Calculated properties

With r2SCAN with spin–orbit coupling, we obtain for C4H6K2MoO11 in P21 a spin-splitting energy ΔE (VB) of 0.00 meV and a conduction-electron spin splitting of 3 meV.
Calculations on Ca2Au3InGe4 in P-4m2, No. 115 with DFT-r2SCAN yield a computed band gap in the presence of spin-orbit coupling of 0.00 eV.
Calculations on AuIn3Ga3Ge2 in P-62m, No. 189 with DFT-r2SCAN yield a Ge 4p orbital occupancy per atom of 2.7 and an occupied Ge 4p band center relative to the Fermi level of -3.45 eV.
Calculations on Ba2SrWO6 in P21/c, No. 14 with DFT-HSE06 yield a computed electronic band gap of 4.39 eV.
With r2SCAN+rVV10, we obtain for SrCaSe2 in P4/nmm, No. 129 a K/G of 1.49, a speed of sound (longitudinal) of 4.73 km/s, a transverse wave speed cT of 2.82 km/s, a mean sound speed of 3.12 km/s, a θD of 305 K and a κL,min of 0.62 W/m-K.
Calculations on Mg2Pd2InGa in Pmc21, No. 26 with DFT-r2SCAN yield a PDOS(EF) of palladium 4d orbitals per eV per atom of Pd of 0.15, a PDOS(EF) of indium 5s orbitals per eV per atom of In of 0.086, a PDOS(EF) of indium 5p orbitals per eV per atom of In of 0.40, a PDOS(EF) of gallium 4s orbitals per eV per atom of Ga of 0.097 and a PDOS(EF) of gallium 4p orbitals per eV per atom of Ga of 0.49.
With DFT-r2SCAN, we obtain for Ca2In3Ga in Pmm2, No. 25 a real part ε1 of the complex permittivity for 633 nm light of -12 and an imaginary part of the dielectric constant at a wavelength of 633 nm of 27.
Calculations on Cd2SnGeAs4 in I-42m with r2SCAN+rVV10 yield a mean atomic volume of 26.4 Å^3/atom.
With r2SCAN shifted to the HSE06 gap, we obtain for BaGeOF4 in Pbcm, No. 57 a n∞ of 1.58, an electronic contribution to the dielectric constant of 2.50, a RI at 589 nm of 1.59, an optical birefringence (λ → ∞) of 0.011, a Δn(589 nm) of 0.012 and a constringence of 84.
Calculations on Hf4RuCu in P4/mmm, No. 123 with DFT-r2SCAN yield a bare plasma frequency ωpl of 4.07 eV, a root mean square (RMS) electron velocity on the Fermi surface of 4.25 ×10⁵ m/s, a ρ0 × λ of 13.6 ×10⁻¹⁶ Ω m², a smallest principal plasma frequency of 2.66 eV, a maximum Drude plasma frequency of 4.62 eV and a resistivity–mean free path product along the best axis of 10.6 ×10⁻¹⁶ Ω m².
Calculations on Ta4MoOSe9 in R3m with r2SCAN+rVV10 yield an avg. Bader charge (Ta) of 1.70 e, an avg. Bader charge (Mo) of 1.08 e, an avg. Bader charge (O) of -1.27 e and an avg. Bader charge (Se) of -0.74 e.
With DFT-r2SCAN, we obtain for Cs2Co3S4 in Ibam, No. 72 a S quadrupolar coupling constant CQ (absolute value) of 4.94 MHz and a highest-frequency S NQR line of 2.52 MHz.
Calculations on FeIr2 in I4/mmm, No. 139 with DFT-r2SCAN yield a Fe–Ir nearest-neighbor distance of 2.62 Å.
Calculations on C12N2F10 in C2/c with r2SCAN+rVV10 yield an effective mass of holes in the b direction of 37 m₀.
Calculations on MnTiS4 in P2/m, No. 10 with r2SCAN+rVV10 yield an electron effective mass m* parallel to the reciprocal axis a* of 0.66 m₀, an effective mass of electrons along the crystallographic b axis of 1.1 m₀ and an electron effective mass along c of 3.9 m₀.
With r2SCAN+U, we obtain for Ba2CaYCo8O14 in P1, No. 1 a maximum integrated spin magnetization within an atomic sphere of 2.77 μB.
With r2SCAN+rVV10, we obtain for Na2TlInCl6 in R3, No. 146 an In–Cl nearest-neighbor distance of 2.52 Å, a Na–Cl nearest-neighbor distance of 2.72 Å and a Tl–Cl nearest-neighbor distance of 3.03 Å.
Calculations on Rh2ZnB in Cmcm, No. 63 with DFT-r2SCAN yield a bulk modulus of 224 GPa.
Calculations on LaNiIrGe2 in I-4m2 with DFT-r2SCAN yield an Ir 5d orbital occupancy per atom of 8.1, an occupied Ir 5d band center relative to the Fermi level of -3.25 eV, a Ge 4s orbital occupancy per atom of 1.4, an occupied Ge 4s band center relative to the Fermi level of -9.43 eV, a Ge 4p orbital occupancy per atom of 2.9 and an occupied Ge 4p band center relative to the Fermi level of -3.72 eV.
Calculations on K2AuBr2Cl2 in Fmmm, No. 69 with DFT-HSE06 yield a computed minimum direct energy gap of 1.57 eV and a computed band gap in the presence of spin-orbit coupling of 1.31 eV.
Calculations on Sc3Mg2Rh in Cmmm, No. 65 with DFT-r2SCAN yield a PDOS(EF) of scandium 3d orbitals per eV per atom of Sc of 0.76 and a PDOS(EF) of rhodium 4d orbitals per eV per atom of Rh of 0.36.
Calculations on Sc4Ru2PtIn in R-3m, No. 166 with DFT-r2SCAN yield an avg. Bader charge (Sc) of 1.54 e, an avg. Bader charge (Ru) of -1.63 e, an avg. Bader charge (Pt) of -2.02 e and an avg. Bader charge (In) of -0.86 e.
With DFT-r2SCAN, we obtain for Mn2FeAlC in P4/mmm, No. 123 (remark: metallic, and in good metals electrons carry most of the heat) a K/G of 1.65, a speed of sound (longitudinal) of 6.58 km/s, a transverse wave speed cT of 3.81 km/s, a mean sound speed of 4.23 km/s, a θD of 551 K and a κL,min of 1.5 W/m-K.
Calculations on Tl2InTaCl8 in P2/m, No. 10 with r2SCAN+rVV10 yield a CBM effective mass of 0.93 m₀.